* LaB2O4F [Pbca]: r²SCAN distance to the next valence band 0.00 eV
* cubic Bi₄Si₃O₁₂ [I4̄3d]: r²SCAN distance to the next valence band 0.00 eV
* triclinic K₂Ca₄Si₈O₂₁ [P1̄]: r²SCAN distance to the next valence band 0.02 eV
* tetragonal Cd₂PAt [I4̄2d]: r2SCAN+rVV10 distance to the next valence band 0.00 eV
* hexagonal RbZnF₃ [P6₃/mmc]: r²SCAN distance to the next valence band 0.00 eV
* orthorhombic CaHf₄N₆ [Cmcm]: r²SCAN distance to the next valence band 0.00 eV
* monoclinic Ba₂O(SO₄) [C2/m]: r²SCAN distance to the next valence band 0.46 eV
* NASICON-type MgTi₄(PO₄)₆: r²SCAN distance to the next valence band 0.13 eV
* monoclinic KScGeS₄ [P2₁/m]: r2SCAN+rVV10 distance to the next valence band 0.34 eV
* monoclinic SrCa₅O₆ [C2/m]: r²SCAN distance to the next valence band 0.00 eV
* tetragonal Ca₆Cu₃N₅ [P4₂mc]: r²SCAN distance to the next valence band 0.00 eV
* rhombohedral Bi₂TeI [R3̄m]: r2SCAN+rVV10 distance to the next valence band 0.00 eV
* LaTaON2 [Fmmm]: r²SCAN distance to the next valence band 0.17 eV
* Sr6N2Te3 [I4/mmm]: r2SCAN+rVV10 distance to the next valence band 0.00 eV
* monoclinic CsRbAg₂HfSe₄ [P2]: r2SCAN+rVV10 distance to the next valence band 0.15 eV
* monoclinic Ca₂GaGeN [P2₁/m]: r²SCAN distance to the next valence band 0.62 eV
* monoclinic Rb₂Tl₂CdF₆ [C2/m]: r²SCAN distance to the next valence band 0.28 eV
* KCaAsI6 [P312]: r2SCAN+rVV10 distance to the next valence band 0.00 eV
* monoclinic CsHgBr₃ [C2/c]: r2SCAN+rVV10 distance to the next valence band 0.05 eV
* monoclinic LiBa₂GeH [P2₁/m]: r2SCAN+rVV10 distance to the next valence band 0.07 eV
* orthorhombic RbMgAlH₆ [Imma]: r²SCAN distance to the next valence band 0.00 eV
* trigonal BaGaGeH [P3m1]: r²SCAN distance to the next valence band 0.00 eV
* rhombohedral LaHCl₂ [R3m]: r2SCAN+rVV10 distance to the next valence band 0.59 eV
* tetragonal Tb₂Ge₂O₇: r²SCAN distance to the next valence band 0.00 eV
* orthorhombic NbO₂F [Ima2]: r²SCAN distance to the next valence band 0.01 eV
* Rb2As3 [Fmmm]: r2SCAN+rVV10 distance to the next valence band 0.74 eV
* C4H10CaN2O5 [P-1]: r2SCAN+rVV10 distance to the next valence band 0.02 eV
* monoclinic C₆H₈AuN₃ [C2/m]: r2SCAN+rVV10 distance to the next valence band 1.34 eV
* orthorhombic La₄NiO₈ [Cmmm]: r2SCAN+U distance to the next valence band 0.19 eV
* KTl4I5 [Immm]: r2SCAN+rVV10 distance to the next valence band 0.16 eV
* Li4GeSe4 [Cmcm]: r²SCAN distance to the next valence band 0.02 eV
* K3BS3 [P21/c]: r2SCAN+rVV10 distance to the next valence band 0.00 eV